Q: What does r2SCAN meta-GGA give for the point defect S_O (5-fold site) in Sr₂CrNbO₆ in C2/m, monoclinic (site fraction 1/18) (remark: not the ground state)?
A: The lattice constant a is 9.918 angstrom, the b lattice parameter is 5.559 angstrom, the cell parameter along the c axis is 5.607 angstrom, the avg. dopant–NN distance (2 neighbors) is 2.290 angstrom and the change in average atomic volume is 4.397 %.

Task: estimate the HISS result for Pd₈AuZn₂ in C2/m, monoclinic.
Answer: theoretical E_gap 0.00 eV

Q: What does DFT (PBEsol) give for the (110) surface of YNpSb2 in P4/mmm (6.1 Å film)?
A: The E_vac − EF is 4.17 eV.

Task: estimate the DFT-LDA result for Mg substituting for Te in hexagonal GaTe in P63/mmc (1 in 16).
Answer: theoretical ε(lowest unoccupied) − ε(highest occupied) 0.000 eV

Task: estimate the DFT (PBEsol) result for the point defect V_In⁰ (site 4 of 6) in In₆GaAlN₈ in Cm, monoclinic (32-atom simulation cell).
Answer: total spin magnetic moment of the cell 3 μB and largest local spin magnetic moment μ_spin 0.566 μB

Q: What does optB88-vdW give for Co substituting for Cu in Cu2NiAsS4 in I-42m (1 in 8)?
A: The mean density of states in a window of roughly ±0.4 eV centred on EF is 0.569 states/eV per atom.

Q: What does DFT (PBEsol) give for the (001) surface of Sr3Au2Sn2 in C2/m (22.7 Å film)?
A: The specific surface energy is 0.73 J m-2.

Q: What does r2SCAN meta-GGA give for the point defect V_Zn⁰ in SrAg₂Zn in R3̄m, rhombohedral (32-atom simulation cell)?
A: The mean radial shift ⟨Δr⟩ of the defect's first neighbours (negative if inward) is -0.021 angstrom and the largest displacement of a host atom is 0.072 angstrom.

Task: estimate the DFT-LDA result for the point defect Cu_Co in CoAgAl₂ in I4̄m2, tetragonal (site fraction 1/9).
Answer: mean density of states in a window of roughly ±0.4 eV centred on EF 0.396 states/eV per atom

Q: What does r2SCAN+D3(BJ) give for MoO₂ in R3m, rhombohedral?
A: The lattice constant a is 2.809 angstrom and the cell parameter along the c axis is 14.80 angstrom.

Q: What does DFT (PBEsol) give for a (1 0 0)-oriented Ba₂YO₃F surface in P4/nmm, tetragonal (4.3 Å thick film)?
A: The CBM depth below vacuum is 1.09 eV.

Q: What does DFT (PBEsol) give for Zr₃Mn₂Au in P4/mmm, tetragonal?
A: The theoretical E_gap is 0.00 eV.

Q: What does HSE06 hybrid DFT give for Cl substituting for Se in Y2CSe in P63/mmc (1 in 8)?
A: The theoretical largest energy gap near the Fermi level is 0.538 eV and the theoretical ε(lowest unoccupied) − ε(highest occupied) is 0.000 eV.

Task: estimate the r2SCAN meta-GGA result for the point defect Sn_Si in Y₄SiAsS₂ in P2/m, monoclinic (site fraction 1/4).
Answer: lattice constant a 6.998 angstrom, b lattice parameter 4.058 angstrom, cell parameter along the c axis 7.037 angstrom, avg. dopant–NN distance (6 neighbors) 2.938 angstrom and change in average atomic volume 1.272 %

Q: What does HSE06 hybrid DFT give for the point defect B_Ni⁰ (site 2 of 3) in Ni₇B₃ in P6₃mc, hexagonal (40-atom host supercell, Ni-rich regime) (remark: doubtful: it includes the strain energy of another functional's geometry)?
A: The E_f is 2.74 eV.

Q: What does r2SCAN meta-GGA give for the point defect Ni_Ir in NbRuIr₂ in P4/mmm, tetragonal (site fraction 1/16)?
A: The lattice constant a is 3.867 angstrom, the cell parameter along the c axis is 3.907 angstrom, the avg. dopant–NN distance (12 neighbors) is 2.725 angstrom and the change in average atomic volume is -0.640 %.

Task: estimate the DFT (PBEsol) result for a (1 1 0)-oriented Cd₄SnSe₅ surface in I4/mmm, tetragonal (11.4 Å thick film) (remark: doubtful).
Answer: E_vac − EF 4.58 eV

Q: What does rev-vdW-DF2 give for a 2D sheet of TaWS₃Se in Pm, monoclinic (3-layer)?
A: The mean density of states in a window of roughly ±0.2 eV centred on EF is 0.388 states/eV per atom.

Task: estimate the HSE06 hybrid DFT result for a (1 0 1)-oriented MgGa₂Te₄ surface in I4̄2m, tetragonal (16.1 Å thick film).
Answer: specific surface energy 0.29 J m-2

Task: estimate the DFT (PBEsol) result for a (1 0 0)-oriented SrZnBiSb surface in I4/mmm, tetragonal (11.2 Å thick film) (remark: doubtful: the cell's symmetry or starting geometry may have kept it from a lower structure).
Answer: specific surface energy 0.66 J m-2

Task: estimate the HSE06 hybrid DFT result for Ca₃MgHg₄As₄ in P1, triclinic.
Answer: theoretical E_gap 0.47 eV

Q: What does vdW-DF3-opt1 give for Zr3Ta4C7 in P1?
A: The mean density of states in a window of roughly ±0.4 eV centred on EF is 0.281 states/eV per atom.

Task: estimate the r2SCAN meta-GGA result for Pt3Au in P4/mmm.
Answer: lattice constant a 2.802 angstrom and cell parameter along the c axis 8.083 angstrom

Q: What does r2SCAN meta-GGA give for Cu₄Sn₃SiP₈ in C2, monoclinic?
A: The Cu–neighbour distance averaged over the 4 closest atoms is 2.266 angstrom.

Q: What does r2SCAN+D3(BJ) give for a 2D sheet of SbAt₃ in R3̄, rhombohedral (3-layer)?
A: The valence band maximum below the vacuum level is 5.76 eV.

Task: estimate the PBEsol+D3(BJ) result for a (1 0 0)-oriented Rb₂AsOF₅ surface in I4mm, tetragonal (8.9 Å thick film) (remark: doubtful: it includes the strain energy of another functional's geometry).
Answer: specific surface energy 0.31 J m-2

Task: estimate the HSE06 hybrid DFT result for the point defect Mo_Ta (site 2 of 2) in Ti₃Ta₂NbRu₆ in P4mm, tetragonal (site fraction 1/4) (remark: doubtful: it includes the strain energy of another functional's geometry).
Answer: ΔE_sub 1.59 eV

Task: estimate the DFT (PBEsol) result for a neutral O interstitial in NaFeAlH6 in P312 (72-atom cell).
Answer: total spin magnetic moment of the cell 2 μB

Task: estimate the DFT (PBEsol) result for a (0 0 1)-oriented BaPdGa surface in P2₁3, cubic (10.2 Å thick film).
Answer: E_vac − EF 2.45 eV

Task: estimate the PET-OMat-S (machine-learned potential) result for ordered In₀.₂Ga₀.₈P in R3m, rhombohedral (remark: without LO-TO splitting).
Answer: maximum zone-center phonon frequency (no LO-TO splitting) 372 cm^-1

Q: What does PBEsol+DMFT give for a (1 0 1)-oriented Mn₃Co₇ surface in P4/mmm, tetragonal (4.8 Å thick film) (remark: not the ground state)?
A: The largest persistent d-electron local moment in the paramagnet is 3.349 μB and the maximum short-time (τ = 0) d-shell moment is 3.551 μB.

Q: What does r2SCAN meta-GGA give for a (0 1 0)-oriented MgCdZnTe₃ surface in Cm, monoclinic (8.9 Å thick film)?
A: The CBM depth below vacuum is 3.31 eV.